DFT results

Crystal & Symmetry & Case & lab value & Method & Remark & m_e* [m_0] \\
\hline
rhombohedral CS14 & R-3m, #166 & under 1.5 GPa & - & HSE06+D3 & doubtful & 1.51 \\
tetragonal LiBa4TaNb2O12 & I4/mmm, #139 & - & - & MS1 & - & 0.92 \\
monoclinic CaPbP2O8 & C2/c, #15 & - & - & r2SCAN-L & - & 1.11 \\
tetragonal CdTiN2 & I-42d, #122 & with the lattice vectors of ZnTiN2 & - & PBEsol & - & 0.48 \\
anti-Ruddlesden–Popper Ca4As2O & - & ε_biax = -1.5% in the (100) plane & - & r²SCAN & - & 0.29 \\
rhombohedral GeBr3 & R-3, #148 & - & - & HSE06+D3 & - & 1.29 \\
wolframite-type GaTaO4 & P2/c & +2% biaxial strain in the (001) plane & - & HSE06 & - & 0.85 \\
tetragonal calcium titanate perovskite & - & ε_[110] = -0.75%, uniaxial & - & r2SCAN+D3(BJ) & doubtful & 0.84 \\
tetragonal AgSc4AlSe8 & P-42m, #111 & ε_[100] = -1.2%, uniaxial & - & PBEsol & - & 2.91 \\
MgZnAsH & R-3m & - & - & r²SCAN & - & 0.25 \\
cubic CaZrIrAl & F-43m, #216 & - & - & rSCAN & doubtful & 0.30 \\
hexagonal close-packed argon & - & - & Ar (solid, Fm-3m): electron mass = 0.45 m_e (from Wannier series of methyl iodide impurity, impurity absorption spectra) & HSE06+D3 & - & 0.60 \\